Simulation summary

## CrFe2Rh in I4/mmm, no. 139
r2SCAN meta-GGA results
magnetization M: 0.70 Bohr magnetons per atom

## Re0.25Hf0.75 in P63/mmc, random alloy
r2SCAN meta-GGA results
remark: The cell didn't keep the structure that is given, since the atoms of one kind of site moved 0.46 Å together, its atoms lie 0.47 Å (rms) from their sites and it was strained by 11%, so its values are those of a distorted form
formation energy per atom: -0.07 eV per atom

## MnFeCuGe2 (100) surface in Pmma, no. 51, terminated by MnCu over FeGe2
r2SCAN meta-GGA results
work function Φ: 3.65 eV

## ordered Mg0.75Zn0.25Te in P-43m, no. 215, interstitial Mg
r2SCAN+rVV10 with HSE06 band edges results
number of singly occupied orbitals in the +2 charge state: 0.00
number of singly occupied orbitals in the +1 charge state: 1
number of singly occupied orbitals in the 0 charge state: 0.00

## SrRuF6 (1-10) surface in P-1, no. 2, terminated by F over F and F
r2SCAN meta-GGA results
outward relaxation of surface F atoms relative to the slab center: -0.02 Å

## beta-Si3N4, Hf–C complex (Hf_Si–C_Si)
PBE0 results
remark: some electrons of C_Si–Hf_Si(-4) may be the host's own; C_Si–Hf_Si(-4) may not be converged; some electrons of Hf_Si(-2) may be the host's own
complex binding energy (positive if bound) for C_Si[−2] + Hf_Si[−2] → (C_Si–Hf_Si)[−4]: 1.61 eV

## ZnGa2SiAs4 in I-42m, Cr on Zn's site, in the growth that favours it most
r2SCAN with HSE06 band edges results
formation energy (E_F = E_g/2): 1.05 eV

## NaHF2 (010) surface in Pnnm, no. 58, terminated by F over NaH
r2SCAN meta-GGA results
offset of occupied surface levels above the VB edge: 0.14 eV
direction-averaged surface stress (tensile positive): -0.2 N/m